With DD-r2SCAN, we obtain for Hf on Al's site in α-Al2O3 [R-3c] (in its lowest form at each charge) (remark: not checked against measurements) a transition level above valence band (0/-1) of 8.95 eV, a pressure coefficient of the transition level's height above the valence band (0/-1) of 34 meV/GPa and a pressure coefficient of the transition level's depth below the conduction band (0/-1) of 16 meV/GPa. With optB88-vdW//r2SCAN+rVV10, we obtain for the reaction BuSH → SBu* + H* (by S-H scission, opening one of the surface's Si-Si bonds; BuSH = butanethiol) on NH$_{2}$/H-terminated Si(100)-(2×1) (one of each per dimer, all NH$_{2}$ on the same side of the dimer row) (1.18 nm² cell) (remark: r2SCAN+rVV10 missed its lab check on barriers) an activation barrier (from the adsorbed state) of 1.54 eV and a transition-state energy (relative to the separated reactants) of 0.88 eV. With HSE06 on r2SCAN+rVV10 geometries, we obtain for an isolated slab with 6 metal-atom layers built from bulk ferroelectric Pca21 ZrO$_{2}$ in the (010) orientation (polar axis c, with 2 HF taken up on each face per 27 Å² cell) (remark: this method missed its lab check; sensitive to the arrangement of H; the k-mesh can miss a band edge) an ionisation energy (from the bulk band edge, face with the higher vacuum level) of 8.07 eV and an ionisation energy (from the bulk band edge, face with the lower vacuum level) of 7.91 eV. Calculations on an O atom (bonded to 4 Ga; 2.64 Å from the defect) at an O vacancy holding one H (charge +1; as H on metal; the missing O was bonded to 3 Ga; nearest metals Ga at 1.9 Å, Ga at 2.2 Å, Ga at 2.3 Å, Ga at 3.3 Å and Ga at 3.7 Å) in am-Ga$_{2}$O$_{3}$ with r2SCAN meta-GGA (remark: not checked against measurements; a learned potential made the glass; without the cell's charged background, about 0.2 eV higher per unit of positive charge; with the core hole its sign may differ) yield an initial-state O 1s binding-energy shift (relative to its element's mean in the defect-free film) of 0.33 eV and an initial-state O 1s binding-energy shift (relative to the same atom without the defect) of 0.35 eV.